Simulation summary

crystal & case & method & remark & elastic constant C44 [GPa] & elastic constant C55 [GPa] & elastic constant C66 [GPa] \\
\hline
Pca2₁ ZrO2 with Ca on 6.25% and Mo on 6.25% of the cation sites & fully relaxed (zero stress), one Zr28Ca2Mo2O64 SQS realization, single ferroelectric domain, Voigt axes 1 ∥ long lattice vector and 3 ∥ P counted from fluorite & PBEsol & not checked against measurements & 74 & 72 & 106 \\
Hf0.75Zr0.25O2:Ba (Pca2₁, 6.25% cation-site substitution, 3.12% of O sites vacant for charge balance) & fully relaxed (zero stress), one Hf23Zr7Ba2O62 SQS realization, single ferroelectric domain, Voigt axes 1 ∥ long lattice vector and 3 ∥ P counted from fluorite & HSE06 & not checked against measurements & 89 & 72 & 100 \\
Pca2₁ HfO2 with Sc on 12.5% and W on 6.25% of the cation sites & fully relaxed (zero stress), one Hf26Sc4W2O64 SQS realization, single ferroelectric domain, Voigt axes 1 ∥ long lattice vector and 3 ∥ P counted from fluorite & LDA & not checked against measurements & 91 & 92 & 131 \\
polar orthorhombic (Pca21) HfO2 with C on 1.56% of the anion sites and compensating vacancies on 1.56% of the O sites & stress-free, Hf32CO62 cell, single domain, axis 1 the long one and 3 along the polarization as counted from fluorite & PBEsol & not checked against measurements & 84 & 82 & 116 \\
polar orthorhombic (Pca21) HfO2 with Gd on 12.5% of the cation sites and compensating vacancies on 3.12% of the O sites & (111) film at 0% biaxial strain, one quasi-random Hf28Gd4O62 cell, single domain, axis 1 the long one and 3 along the polarization as counted from fluorite & LDA & not checked against measurements & 76 & 65 & 104 \\
HfO2:Mg (Pca2₁, 6.25% cation-site substitution, 3.12% of O sites vacant for charge balance) & (001) film, -2% biaxial strain, Hf30Mg2O62 SQS cell, single domain, axis 1 = long axis, axis 3 ∥ P (fluorite reference) & PBEsol & not checked against measurements & 69 & 83 & 114 \\
polar orthorhombic (Pca21) HfO2 with Ba on 3.12% of the cation sites and Ta on 6.25% of the cation sites & stress-free, one quasi-random Hf29Ta2BaO64 cell, single domain, axis 1 the long one and 3 along the polarization as counted from fluorite & r2SCAN+rVV10 & not checked against measurements & 93 & 93 & 132 \\
Pca21 La:HfO2 (6.25% La on the cation sublattice, 1.56% compensating V_O on the O sublattice, dopants filling adjacent (001) cation planes in sequence) & cell and ions relaxed to zero stress, Hf30La2O63 cell, single-domain state, 1 along the long axis, 3 along P measured from the fluorite phase & LDA & not checked against measurements & 89 & 92 & 126 \\